Calculated properties

| Crystal | Space group | System | Theory | Remark | Surface energy [J/m²] |
|---|---|---|---|---|---|
| (010)-oriented α-ScHO2 surface | - | film thickness 6.5 Å | LDA | doubtful: it includes the strain energy of another functional's geometry | 1.4 |
| Hf2VCN2 | Imm2 | (010) surface, 8.9 Å film | PBEsol | not the ground state; doubtful | 1.5 |